Computed values

Within DFT (r2SCAN), EuZn₂Ge₂ in I4/mmm is found to have a resistivity times mean free path along worst axis of 25.4 ×10⁻¹⁶ Ω m² and a spin polarisation of current of 3 %.

Within DFT (r2SCAN), YFeBC in P4/nmm is found to have a resistivity times mean free path along worst axis of 21.5 ×10⁻¹⁶ Ω m² and a spin polarisation of current of 18 %.

Within DFT (r2SCAN), Hf₂IrPd in C2/m is found to have a resistivity times mean free path along worst axis of 19.2 ×10⁻¹⁶ Ω m².

Mg2CuGa3 in Pmm2 was studied in DFT (r2SCAN), where its resistivity times mean free path along worst axis equals 16.8 ×10⁻¹⁶ Ω m².

Within DFT (r2SCAN), Sc₄Pt₂Cu in R-3m is found to have a resistivity times mean free path along worst axis of 16.7 ×10⁻¹⁶ Ω m².

YTa₂Ga₄ in I4/mmm was studied in DFT (r2SCAN), where its resistivity times mean free path along worst axis equals 21.7 ×10⁻¹⁶ Ω m².

Within DFT (r2SCAN), La₄Ru₂Sn in Cc is found to have a resistivity times mean free path along worst axis of 149 ×10⁻¹⁶ Ω m².

Cu4Sn2S5 in R-3m was studied in DFT (r2SCAN), where its resistivity times mean free path along worst axis equals 46.9 ×10⁻¹⁶ Ω m².

Zr₂Cu₂Zn in P4/mbm was studied in DFT (r2SCAN), where its resistivity times mean free path along worst axis equals 31.0 ×10⁻¹⁶ Ω m².

La₂Pd₄InGa in P-3m1 was studied in DFT (r2SCAN), where its resistivity times mean free path along worst axis equals 32.1 ×10⁻¹⁶ Ω m².

TiMoSn in I4/mmm was studied in DFT (r2SCAN), where its resistivity times mean free path along worst axis equals 627 ×10⁻¹⁶ Ω m².

Ca₃Ir₃Zn in Cmcm was studied in DFT (r2SCAN), where its resistivity times mean free path along worst axis equals 28.7 ×10⁻¹⁶ Ω m².